Calculations on the dissociation SiHCl3* → SiHCl2* + Cl* on the mixed Ru/Si-terminated RuSi(110) surface (CsCl structure) precovered with 16.5 Ru atoms per nm² (cell cross-section 0.97 nm^2) with rev-vdW-DF2 (remark: this method missed its lab check on clean surfaces' barriers; the surface itself rearranges; the program warned about an electronic state; an adsorbed state may be short-lived; the saddle is mainly another motion than the bond's breaking; further bonds break past the saddle) yield a reverse activation energy relative to the separately adsorbed products of 2.66 eV.
Calculations on the decomposition of surface-bound SiH2I2 to surface-bound SiHI2 and H on Si-terminated PtSi(011) (b < a < c) bearing an F precoverage of 5.1 per nm² (cell cross-section 1.58 nm^2) with optB88-vdW//rev-vdW-DF2 (remark: the same calculation in rev-vdW-DF2 missed its lab check on clean surfaces' barriers) yield a reverse activation energy relative to the separately adsorbed products of 0.50 eV.
With r2SCAN+rVV10//rev-vdW-DF2, we obtain for the reaction SiH2I2* → SiH2I* + I* on Ni/Si-terminated NiSi(111) precovered with 2.6 PF3 per nm² (1.16 nm² cell) (remark: the same calculation in rev-vdW-DF2 missed its lab check on clean surfaces' barriers; the layer rearranges into a higher form than its reference, and a lower one may exist) a reverse activation energy relative to the separately adsorbed products of 2.42 eV.
Calculations on the reaction SiHCl3* → SiHCl2* + Cl* on Si-terminated TaSi2(10-12) precovered with 7.9 CH3 per nm² (1.53 nm² cell) with r2SCAN+rVV10//rev-vdW-DF2 (remark: the same calculation in rev-vdW-DF2 missed its lab check on clean surfaces' barriers; the surface itself rearranges; the layer rearranges into a higher form than its reference, and a lower one may exist; an adsorbed state may be short-lived; the layer has a lower arrangement that the search missed; the barrier may be too high, as the path starts above the reactants' lowest state; the barrier may be too low, as DFT didn't follow the whole path) yield a reverse activation energy relative to the separately adsorbed products of 2.44 eV.
With rev-vdW-DF2, we obtain for the reaction Si2H6* → SiH3SiH2* + H* on Mo(321) precovered with 10.8 F per nm² (1.11 nm² cell) (remark: this method missed its lab check on clean surfaces' barriers; an adsorbed state may be short-lived; the saddle is mainly another motion than the bond's breaking) a reverse activation energy relative to the separately adsorbed products of 0.08 eV.
With rev-vdW-DF2, we obtain for the surface step Si3H8* + Br* → SiH3SiH2SiH2* + HBr* on the Si-terminated Mo3Si(110) surface carrying 7.4 preadsorbed Br per nm² (cell cross-section 1.35 nm^2) (remark: this method missed its lab check on clean surfaces' barriers; the barrier may be too high, as the path starts above the reactants' lowest state; the layer rearranges into a higher form than its reference, and a lower one may exist) a reverse activation energy relative to the separately adsorbed products of 1.79 eV.
Calculations on surface SiH3CH3 splitting into CH3 and SiH3, all adsorbed, on Co/Si-terminated CoSi(100) precovered with 1.9 C5H5 (Cp) per nm² (cell cross-section 1.56 nm^2) with RPBE//rev-vdW-DF2 yield a reverse activation energy relative to the separately adsorbed products of 1.11 eV and an apparent activation energy relative to the gas-phase reactant of 0.84 eV.
Calculations on the reaction Si3H8* → SiH3SiHSiH3* + H* on Ni-terminated δ-Ni2Si(100) (axes b < a < c) precovered with 5.7 CO per nm² (cell cross-section 1.05 nm^2) with rev-vdW-DF2 (remark: this method missed its lab check on clean surfaces' barriers; the layer rearranges into a higher form than its reference, and a lower one may exist; an adsorbate has partly split) yield a reverse activation energy relative to the separately adsorbed products of 0.93 eV.